{"formula": "alpha-quartz SiO2", "sg": "P3221", "case": "S on O's site next to Zr on Si's site, charge 0, atom: S with 1 Si at 2.05 Å and 1 Zr at 2.40 Å, part of the defect", "xc": "r²SCAN", "Bader charge of S (ground state) [e]": -1.24}
{"formula": "monoclinic HfO2", "sg": "P21/c", "case": "S on O's site next to a vacancy of O, charge +2, on the O site with 3 Hf at 2.04 to 2.14 Å, atom: S with 4 Hf at 2.43 to 2.71 Å and 6 O at 2.64 to 3.13 Å, part of the defect", "xc": "r²SCAN", "Bader charge of S (ground state) [e]": -1.17}
{"formula": "gallium antimonide (GaSb)", "sg": "F-43m", "case": "S_Sb at the (111) intrinsic stacking fault, charge state +1", "xc": "r²SCAN", "Bader charge of S (on the site nearest the fault plane) [e]": -0.94, "distance from S to its nearest atom (on the site nearest the fault plane) [Å]": 2.545, "Bader charge of S (far from the fault) [e]": -0.94, "distance from S to its nearest atom (far from the fault) [Å]": 2.542}
{"formula": "Ge(100)-(2×1) slab with one SH at the same end of every dimer in a row and one H at the opposite end", "case": "surface S atom (bonded to Ge, and to Si of the adsorbate; accepting an H bond from S; 0.1 Å below the adsorbate-free surface's top heavy atom) beside the adsorbed product of the step S-H* + SiMe3(NMe2) → S-SiMe3* + HNMe2, θ = 0.78 nm⁻²", "xc": "r2SCAN on r2SCAN+rVV10 geometries", "remark": "the product may have lower forms", "Bader charge of S (ground state) [e]": -1.06, "Bader charge of S (with the core hole, counting its charge) [e]": -0.66}
{"formula": "bare MgO(100) surface", "case": "S atom (in SH; bonded to H, and to Mg of the surface; accepting an H bond from O) of reacted H2S (split into SH (on Mg) and H (on O)), θ = 0.71 nm⁻²", "xc": "r2SCAN on r2SCAN+rVV10 geometries", "remark": "other products may be lower", "Bader charge of S (ground state) [e]": -0.64, "Bader charge of S (with the core hole, counting its charge) [e]": -0.33, "adsorbate's gain of Bader electrons with the core hole (which overstates the charge transfer)": 0.21}
{"formula": "titanium disilicide (TiSi2)", "sg": "Fddd", "case": "bound S–vacancy pair, with the vacancy on the Si site,, 5 Ti and 7 Si around the sulfur atom", "xc": "r²SCAN", "Bader charge of S [e]": -1.15, "Bader volume of S [Å³]": 17.4}
{"formula": "Cu", "sg": "Fm-3m", "case": "S on Cu's site at the top of the slip by 1/6[11-2] on (111)", "xc": "r²SCAN", "Bader charge of S (on the site nearest the fault plane) [e]": -0.75, "distance from S to its nearest atom (on the site nearest the fault plane) [Å]": 2.497, "Bader charge of S (far from the fault) [e]": -0.75, "distance from S to its nearest atom (far from the fault) [Å]": 2.557, "relaxation volume (far from the fault) [Å³]": 4.0}
{"formula": "bare (010) surface of NiSi (space group Pnma, b < a and b < c)", "case": "S atom (in F3S; bonded to 3 F, and to Ni of the surface) of reacted SF6 (split into F3S (on Ni) and 3 × F (on Si)), θ = 0.89 nm⁻²", "xc": "r2SCAN on r2SCAN+rVV10 geometries", "remark": "the thin slab distorts; the surface is metastable, as it has a lower form; other products may be lower", "Bader charge of S (ground state) [e]": 2.07, "Bader charge of S (with the core hole, counting its charge) [e]": 1.32, "adsorbate's gain of Bader electrons with the core hole (which overstates the charge transfer)": 1.17}
{"formula": "IrAl", "sg": "Pm-3m", "case": "interstitial S, most stable site, S next to 2 Al and 3 Ir", "xc": "r²SCAN", "remark": "the real crystal is probably full of vacancies, unlike this ideal one", "Bader charge of S [e]": -1.15, "Bader volume of S [Å³]": 14.2}
{"formula": "transition-state structure for S diffusing into the Ru(0001) slab", "case": "1.7 S atoms/nm², between its most stable site on the surface and that 2.15 to 4.3 Å deep", "xc": "rev-vdW-DF2", "remark": "the saddle leads to a state with a displaced host atom", "Bader charge of S [e]": -0.41}
{"formula": "bare GaAs(110) surface", "case": "S atom (bonded to H and C, and to Ga of the surface) of intact adsorbed EtSH, θ = 0.74 nm⁻²", "xc": "r2SCAN on r2SCAN+rVV10 geometries", "Bader charge of S (ground state) [e]": -0.09, "Bader charge of S (with the core hole, counting its charge) [e]": -0.14, "adsorbate's gain of Bader electrons with the core hole (which overstates the charge transfer)": 0.40}
{"formula": "hydroxylated α-Al2O3(0001), with 15.3 bridging OH per nm²", "case": "S atom (in CH3O3S; bonded to 3 O and C; accepting 2 H bonds from O) of the adsorbed product of the step OH* + MeSO3H → O3SMe* + H2O, coverage 0.73 per nm²", "xc": "r2SCAN on r2SCAN+rVV10 geometries", "remark": "the product may have lower forms", "Bader charge of S (ground state) [e]": 3.20, "Bader charge of S (with the core hole, counting its charge) [e]": 2.34, "adsorbate's gain of Bader electrons with the core hole (which overstates the charge transfer)": 0.13}
{"formula": "bare RuAl(110) surface", "case": "S atom (in CH3S; bonded to C, and to 2 Ru of the surface) of reacted MeSH (split into CH3S (on Ru) and H (on Ru)), θ = 1.00 nm⁻²", "xc": "r2SCAN on r2SCAN+rVV10 geometries", "remark": "other products may be lower", "Bader charge of S (ground state) [e]": -0.31, "Bader charge of S (with the core hole, counting its charge) [e]": -0.33, "adsorbate's gain of Bader electrons with the core hole (which overstates the charge transfer)": 0.81}
{"formula": "2H-tungsten disulfide", "case": "sulfur divacancy (V_S–V_S), 2H polytype, at the measured lattice, charge 0, atom: S with 3 W at 2.39 to 2.44 Å, 3.0 Å from the defect", "xc": "r²SCAN", "remark": "the vacancy's electrons may be shared out unevenly", "Bader charge of S (ground state) [e]": -0.68, "change in the Bader charge of S (from the perfect crystal) [e]": 0.00}
{"formula": "bare NiAl(110)", "case": "S atom (bonded to H and C, and to Ni of the surface) of intact adsorbed EtSH, coverage 1.08 per nm²", "xc": "r2SCAN on r2SCAN+rVV10 geometries", "Bader charge of S (ground state) [e]": -0.01, "Bader charge of S (with the core hole, counting its charge) [e]": -0.15, "adsorbate's gain of Bader electrons with the core hole (which overstates the charge transfer)": 0.63}
{"formula": "adsorbate-free CoSi2(111) cut to expose an intact Si-Co-Si sandwich layer", "case": "S atom (bonded to O and 2 Cl, and to Co of the surface) of intact adsorbed SOCl2, θ = 0.91 nm⁻²", "xc": "r2SCAN on r2SCAN+rVV10 geometries", "remark": "at best metastable, as a reacted form is lower", "Bader charge of S (ground state) [e]": 1.42, "Bader charge of S (with the core hole, counting its charge) [e]": 0.96, "adsorbate's gain of Bader electrons with the core hole (which overstates the charge transfer)": 1.07}
{"formula": "zinc-blende ZnS(110), with one H2S for each top Zn, a third of them split into SH and H", "case": "surface S atom (bonded to 2 H and Zn; donating 2 H bonds to S; 0.1 Å below the surface's top heavy atom; one of 4 alike)", "xc": "r2SCAN on r2SCAN+rVV10 geometries", "remark": "the surface is metastable, as it has a lower form", "Bader charge of S (ground state) [e]": -0.17, "Bader charge of S (with the core hole, counting its charge) [e]": -0.19, "range of the initial-state S 2p3/2 shifts over the like atoms (highest less lowest) [eV]": 0.27}
{"formula": "4H-silicon carbide", "case": "S at the Si position (S_Si), 4H polytype, charge 0, on the Si site with 4 C at 1.88 to 1.89 Å, atom: S with 3 C at 1.80 to 1.81 Å, part of the defect", "xc": "r²SCAN", "Bader charge of S (ground state) [e]": 0.27}
{"formula": "bare TiN(100) surface", "case": "S atom (bonded to H and C, and to Ti of the surface) of intact adsorbed MeSH, θ = 0.86 nm⁻²", "xc": "r2SCAN on r2SCAN+rVV10 geometries", "Bader charge of S (ground state) [e]": -0.01, "Bader charge of S (with the core hole, counting its charge) [e]": -0.18, "adsorbate's gain of Bader electrons with the core hole (which overstates the charge transfer)": 0.89}
{"formula": "bare AlN(10-10) surface", "case": "S atom (in SH; bonded to H, and to Al of the surface) of reacted H2S (split into SH (on Al) and H (on N)), θ = 1.08 nm⁻²", "xc": "r2SCAN on r2SCAN+rVV10 geometries", "remark": "other products may be lower", "Bader charge of S (ground state) [e]": -0.71, "Bader charge of S (with the core hole, counting its charge) [e]": -0.36, "adsorbate's gain of Bader electrons with the core hole (which overstates the charge transfer)": 0.20}
{"formula": "indium phosphide (InP)", "sg": "F-43m", "case": "substitutional S on the P sublattice at an anti-phase boundary on (110), after a lateral shift from the ideal structure, charge state +1", "xc": "r²SCAN", "Bader charge of S (on the site nearest the fault plane) [e]": -0.85, "distance from S to its nearest atom (on the site nearest the fault plane) [Å]": 2.193, "Bader charge of S (far from the fault) [e]": -1.00, "distance from S to its nearest atom (far from the fault) [Å]": 2.643}
{"formula": "wurtzite zinc oxide", "sg": "P63mc", "case": "S-Zn pair (S_O–Zn_i), charge +2, atom: S with 5 Zn at 2.28 to 2.40 Å, part of the defect", "xc": "r²SCAN", "Bader charge of S (ground state) [e]": -0.95}
{"formula": "gaseous methanethiol (MeSH)", "case": "S atom (bonded to H and C), isolated molecule", "xc": "r2SCAN on r2SCAN+rVV10 geometries", "Bader charge of S (ground state) [e]": 0.07, "Bader charge of S (with the core hole, counting its charge) [e]": 0.06}
{"formula": "dimerized Si(100) (2×1) with a monolayer of H, one on each dimer atom", "case": "S atom (in F4S, which has no bond to the surface; bonded to 4 F) of reacted SF6 (split into F4S (with no bond to the surface) and 2 × F (on Si)), θ = 0.85 nm⁻²", "xc": "r2SCAN on r2SCAN+rVV10 geometries", "remark": "other products may be lower", "Bader charge of S (ground state) [e]": 2.63}